Simulation summary

compound  system  functional  remark  lower limit of log10 of the uptake rate on TiN(100) over that on SiO2 (150 °C)  lower limit of log10 of the uptake rate on TiN(100) over that on SiO2 (250 °C)  lower limit of log10 of the uptake rate on TiN(100) over that on SiO2 (350 °C)  upper limit of log10 of the uptake rate on TiN(100) over that on SiO2 (150 °C)  upper limit of log10 of the uptake rate on TiN(100) over that on SiO2 (250 °C)  upper limit of log10 of the uptake rate on TiN(100) over that on SiO2 (350 °C)
clean TiN(100) versus amorphous SiO2 with a surface OH density of 4.1 per nm²  initial uptake of (benzene)(1,3-cyclohexadiene)ruthenium after the inhibitor butanethiol (100 Pa; a full layer wherever it stays), precursor pressure of 10 Pa  transition-state theory on rev-vdW-DF2//r2SCAN+rVV10 (no better than guessing on published processes)  this method missed its lab check on sticking probabilities; first steps on ideal surfaces, not a film's selectivity; one patch of a glass that a learned potential made; the limits are for a further step that takes 1 s or no time; the slab has a lower form; this approach missed its lab check on selectivity; uptake on SiO2 may be too low; uptake on TiN(100) may be too low  -69.1  -55.8  -46.7  -65.7  -50.5  -40.1